Calculated properties

Benzenethiol adsorbed on amorphous SiO2 film surface with an areal OH density of 4.1/nm² (surface cell area 1.45 nm²) was studied in transition-state theory on rev-vdW-DF2//r²SCAN+rVV10 (remark: not checked against measurements; one patch of a glass that a learned potential made; the slab has a lower form), where its Arrhenius E_des for intact molecular desorption at 250 °C equals 0.78 eV, its common logarithm of k_des in s⁻¹ for the molecularly adsorbed species leaving intact at 150 °C equals 8.1, its common logarithm of k_des in s⁻¹ for the molecularly adsorbed species leaving intact at 250 °C equals 9.9, its common logarithm of k_des in s⁻¹ for the molecularly adsorbed species leaving intact at 350 °C equals 11.1 and its common logarithm of k_des in s⁻¹ for the molecularly adsorbed species leaving intact at 450 °C equals 11.9.